Simulation summary

Q: What does DFT-r2SCAN give for an In atom (bonded to 5 O at 2.02 to 2.25 Å) in amorphous 4:2:3 indium-gallium-zinc oxide (undefected host, quenched structure no. 3) (remark: such values missed their lab check, which had only other elements; a learned potential made the glass)?
A: The ¹¹⁵In quadrupolar coupling constant C_Q is 209 MHz and the electric-field-gradient (EFG) asymmetry η is 0.78.

Task: estimate the LAK on r²SCAN geometries result for an In atom (bonded to 5 O; 2.63 Å from the defect) at interstitial H (charge -1; as a hydroxyl; nearest metals Zn at 2.6 Å, In at 2.6 Å, In at 2.7 Å, Ga at 3.0 Å and Ga at 3.1 Å) in amorphous 1:3:2 indium-gallium-zinc oxide (remark: such values missed their lab check, which had only other elements; a learned potential made the glass; metals trap two of the electrons, and in HSE06 such forms are almost never as stable as charge +1).
Answer: ¹¹⁵In quadrupolar coupling constant C_Q -436 MHz

Q: What does LAK on r²SCAN geometries give for an In atom (bonded to 6 O at 2.10 to 2.36 Å) in amorphous 10:1:1 indium-gallium-zinc oxide (undefected host, quenched structure no. 4) (remark: such values missed their lab check, which had only other elements; a learned potential made the glass)?
A: The ¹¹⁵In quadrupolar coupling constant C_Q is -235 MHz.

Task: estimate the DFT-r2SCAN result for an In atom (with a share of the trapped electrons; neighbours O at 2.13, 2.17, 2.21 and 2.27 Å; nearest metal In at 2.76 Å; 2.05 Å from the defect) at an O vacancy (charge 0; the missing O was bonded to 4 In; nearest metals In at 2.0 Å, In at 2.1 Å, In at 2.5 Å, In at 2.5 Å and Ga at 3.5 Å) in low-density a-InGaZnO4 model with ρ = 5.53 g·cm⁻³ (remark: such values missed their lab check, which had only other elements; a learned potential made the glass).
Answer: ¹¹⁵In quadrupolar coupling constant C_Q 240 MHz and electric-field-gradient (EFG) asymmetry η 0.84

Q: What does LAK on r²SCAN geometries give for an In atom (neighbours O at 2.04, 2.05, 2.10, 2.21 and 2.30 Å; nearest metal In at 3.06 Å; 2.0 Å from the defect) at an O vacancy (charge +2; the missing O was bonded to 4 In; nearest metals In at 2.0 Å, In at 2.3 Å, In at 2.4 Å, In at 2.4 Å and Ga at 3.3 Å) in amorphous 3:1:2 indium-gallium-zinc oxide (remark: such values missed their lab check, which had only other elements; a learned potential made the glass; includes a lasting rearrangement of the glass)?
A: The ¹¹⁵In quadrupolar coupling constant C_Q is -200 MHz and the electric-field-gradient (EFG) asymmetry η is 0.17.

Q: What does HSE06 on r²SCAN geometries give for an In atom (bonded to 4 O; 3.65 Å from the defect) at an O vacancy (charge +2; the missing O was bonded to 1 Ga and 3 Zn; nearest metals Ga at 1.8 Å, Zn at 2.0 Å, Zn at 2.2 Å, Zn at 2.7 Å and In at 3.6 Å) in amorphous 2:1:2 indium-gallium-zinc oxide (remark: such values missed their lab check, which had only other elements; a learned potential made the glass)?
A: The ¹¹⁵In quadrupolar coupling constant C_Q is -191 MHz.

Q: What does r²SCAN with semicore states give for an In atom (bonded to 5 O at 2.02 to 2.22 Å) in amorphous In-Ga-Zn oxide (In:Ga:Zn = 2:1:1) (defect-free, quenched sample 4) (remark: such values missed their lab check, which had only other elements; a learned potential made the glass; the sign means little, as η is near 1)?
A: The ¹¹⁵In quadrupolar coupling constant C_Q is -192 MHz.

Q: What does DFT-r2SCAN give for an In atom (bonded to 5 O; 3.48 Å from the defect) at an O vacancy holding one H (charge +1; as H on metal; the missing O was bonded to 2 In and 2 Ga; nearest metals Ga at 1.8 Å, Ga at 2.2 Å, In at 2.3 Å, In at 2.7 Å and Ga at 3.5 Å) in amorphous indium gallium oxide with an atomic In:Ga ratio of 1:2 (remark: such values missed their lab check, which had only other elements; a learned potential made the glass; includes a lasting rearrangement of the glass)?
A: The ¹¹⁵In quadrupolar coupling constant C_Q is 388 MHz and the electric-field-gradient (EFG) asymmetry η is 0.45.

Q: What does DFT-r2SCAN give for an In atom (bonded to 7 O at 2.18 to 2.42 Å) in amorphous In2O3 (defect-free, quenched sample 1) (remark: such values missed their lab check, which had only other elements; a learned potential made the glass)?
A: The ¹¹⁵In quadrupolar coupling constant C_Q is -144 MHz and the electric-field-gradient (EFG) asymmetry η is 0.49.

Task: estimate the DFT-r2SCAN result for an In atom (bonded to 6 O; 3.06 Å from the defect) at an O vacancy holding two H (charge 0; as two H on metals; the missing O was bonded to 2 In and 2 Zn; nearest metals Zn at 1.8 Å, In at 2.2 Å, In at 2.4 Å, Zn at 3.0 Å and Ga at 3.4 Å) in amorphous 1:1:2 indium-gallium-zinc oxide (remark: such values missed their lab check, which had only other elements; a learned potential made the glass).
Answer: ¹¹⁵In quadrupolar coupling constant C_Q 333 MHz and electric-field-gradient (EFG) asymmetry η 0.34

Q: What does HSE06 on r²SCAN geometries give for an In atom (bonded to 6 O; 3.65 Å from the defect) at interstitial H (charge -1; as H on metal; nearest metals Ga at 1.6 Å, Ga at 2.0 Å, Zn at 2.6 Å, Zn at 3.1 Å and In at 3.3 Å) in amorphous 2:1:3 indium-gallium-zinc oxide (remark: such values missed their lab check, which had only other elements; a learned potential made the glass; usually not the lowest form at this charge)?
A: The ¹¹⁵In quadrupolar coupling constant C_Q is -132 MHz.

Q: What does HSE06 on r²SCAN geometries give for an In atom (bonded to 5 O at 2.04 to 2.24 Å) in amorphous 1:2:1 indium-gallium-zinc oxide (undefected host, quenched structure no. 1) (remark: such values missed their lab check, which had only other elements; a learned potential made the glass)?
A: The ¹¹⁵In quadrupolar coupling constant C_Q is -396 MHz.

Q: What does DFT-r2SCAN give for an In atom (bonded to 6 O; 2.61 Å from the defect) at interstitial H (charge +1; as a hydroxyl; nearest metals In at 2.6 Å, Zn at 2.6 Å, In at 2.6 Å, In at 2.6 Å and In at 2.7 Å) in amorphous 5:1:3 indium-gallium-zinc oxide (remark: such values missed their lab check, which had only other elements; a learned potential made the glass)?
A: The ¹¹⁵In quadrupolar coupling constant C_Q is -198 MHz and the electric-field-gradient (EFG) asymmetry η is 0.76.

Task: estimate the LAK on r²SCAN geometries result for an In atom (bonded to 5 O; to 4 O without the defect; 3.90 Å from the defect) at an O vacancy holding one H (charge +1; as H on metal; the missing O was bonded to 4 In; nearest metals In at 2.0 Å, In at 2.2 Å, In at 2.8 Å, In at 3.0 Å and In at 3.6 Å) in amorphous In-Zn oxide (In:Zn = 5:1) (remark: such values missed their lab check, which had only other elements; a learned potential made the glass).
Answer: ¹¹⁵In quadrupolar coupling constant C_Q 118 MHz

Task: estimate the DFT-r2SCAN result for an In atom (bonded to 5 O; 2.73 Å from the defect) at interstitial H (charge -1; as a hydroxyl; nearest metals In at 2.6 Å, In at 2.6 Å, Zn at 2.7 Å, In at 2.7 Å and Zn at 2.7 Å) in amorphous indium zinc oxide with an atomic In:Zn ratio of 1:1 (remark: such values missed their lab check, which had only other elements; a learned potential made the glass; the structure isn't a minimum in HSE06; it may ionize in a larger cell; metals trap two of the electrons, and in HSE06 such forms are almost never as stable as charge +1; includes a lasting rearrangement of the glass).
Answer: ¹¹⁵In quadrupolar coupling constant C_Q 374 MHz and electric-field-gradient (EFG) asymmetry η 0.61

Q: What does HSE06 on r²SCAN geometries give for an In atom (bonded to 6 O at 2.09 to 2.52 Å) in amorphous In-Zn oxide (In:Zn = 1:2) (defect-free, quenched sample 1) (remark: such values missed their lab check, which had only other elements; a learned potential made the glass)?
A: The ¹¹⁵In quadrupolar coupling constant C_Q is 329 MHz.

Task: estimate the r²SCAN with semicore states result for an In atom (bonded to 5 O at 2.06 to 2.15 Å) in amorphous indium gallium oxide with an atomic In:Ga ratio of 1:1 (undefected host, quenched structure no. 1) (remark: such values missed their lab check, which had only other elements; a learned potential made the glass).
Answer: ¹¹⁵In quadrupolar coupling constant C_Q 287 MHz

Task: estimate the DFT-r2SCAN result for an In atom (bonded to 5 O; 2.55 Å from the defect) at interstitial H (charge -1; as a hydroxyl; nearest metals Zn at 2.4 Å, Zn at 2.5 Å, In at 2.6 Å, In at 2.6 Å and In at 3.1 Å) in amorphous 5:1:6 indium-gallium-zinc oxide (remark: such values missed their lab check, which had only other elements; a learned potential made the glass; it may ionize in a larger cell; metals trap two of the electrons, and in HSE06 such forms are almost never as stable as charge +1; includes a lasting rearrangement of the glass).
Answer: ¹¹⁵In quadrupolar coupling constant C_Q -91 MHz and electric-field-gradient (EFG) asymmetry η 0.57

Q: What does HSE06 on r²SCAN geometries give for an In atom (bonded to 7 O; to 6 O without the defect; 3.69 Å from the defect) at interstitial H (charge -1; as H on metal; nearest metals In at 1.9 Å, In at 1.9 Å, In at 3.0 Å, In at 3.1 Å and In at 3.4 Å) in amorphous indium zinc oxide with an atomic In:Zn ratio of 2:1 (remark: such values missed their lab check, which had only other elements; a learned potential made the glass; the structure isn't a minimum in HSE06; usually not the lowest form at this charge)?
A: The ¹¹⁵In quadrupolar coupling constant C_Q is -210 MHz.

Task: estimate the LAK on r²SCAN geometries result for an In atom (neighbours O at 2.06, 2.25, 2.26, 2.27 and 2.29 Å; H at 1.83 Å; nearest metal Zn at 3.12 Å; 1.83 Å from the defect) at interstitial H (charge -1; as H on metal; nearest metals In at 1.8 Å, In at 2.0 Å, In at 2.9 Å, In at 3.0 Å and Ga at 3.0 Å) in amorphous 4:1:1 indium-gallium-zinc oxide (remark: such values missed their lab check, which had only other elements; a learned potential made the glass; usually not the lowest form at this charge).
Answer: ¹¹⁵In quadrupolar coupling constant C_Q -335 MHz and electric-field-gradient (EFG) asymmetry η 0.26